Q: What does CAM-B3LYP give for HfZrMo4O16 in Pm, No. 6?
A: The calculated smallest direct gap is 8.084 eV.

Task: estimate the optB88-vdW result for Ba3ZnAs2O in P4/mmm.
Answer: calculated smallest direct gap 0.595 eV